When an isolated neutral Be–Hg atom pair (lowest electronic state found, classical scattering by the repulsive part of the potential, Hg striking Be at rest, by laboratory energy) is calculated with scalar-relativistic r2SCAN (remark: not checked against measurements), the Sn at 2326 eV is 502 eV Å², the Sn at 6977 eV is 843 eV Å², the Sn at 23258 eV is 1280 eV Å² and the Sn at 69774 eV is 1690 eV Å².